Computed values

We ran transition-state theory on r2SCAN+rVV10 on the reaction [C6H6N]* + TiBr4 → Br* + [C6H6N]TiBr3 at a full inhibitor layer of aniline (bound by aniline → C6H6N* + ½ H2; 5.4 per nm²) on bare Cu(111) (1.48 nm² cell, gas at 10 Pa) (remark: not checked against measurements; a lower path may exist; from a constrained structure, not a true saddle; the final products' energy is unknown; with estimated vibrations) and found that its log10(net TOF / s⁻¹) at 250 °C, without competing reactions is -55.9, its log10(net TOF / s⁻¹) at 400 °C, without competing reactions is -43.5 and its log10(net TOF / s⁻¹) at 550 °C, without competing reactions is -35.6.

When the reaction MoCl5 → MoCl4* + Cl* at a full inhibitor layer of butanethiol (bound by BuSH → C4H9S* + ½ H2; 5.0 per nm²) on Mo(110) surface covered by half a monolayer of oxygen on triply coordinated sites in a (2×1) pattern (1.82 nm² cell, gas at 10 Pa) is calculated with transition-state theory on rev-vdW-DF2//r2SCAN+rVV10 (remark: not checked against measurements; each molecule is taken to wait as the bound ion; from a constrained structure, not a true saddle; includes a rearrangement of the surface; the adsorbed precursor is ionized, so this holds only at about one per cell; the product can fall back, so it assumes a further step that takes 1 s; with estimated vibrations), the log10(net TOF / s⁻¹) at 250 °C, without competing reactions is -15.4, the log10(net TOF / s⁻¹) at 400 °C, without competing reactions is -12.2 and the log10(net TOF / s⁻¹) at 550 °C, without competing reactions is -11.7.